DFT results

1. monoclinic ZrO2, nitrogen–calcium complex (N_O–Ca_Zr), charge +2, spin 1/2, on the O site with 3 Zr at a mean 2.09 Å, about C1 symmetry, nucleus: Zr with 7 O at 2.04 to 2.49 Å, 3.41 Å from the atom with the most spin: DD-PBE0 on HSE06 geometries (remark: the isotropic part lacks core polarization) anisotropic component (A∥ − A_iso)/2 of the ⁹¹Zr hyperfine tensor -1.52 MHz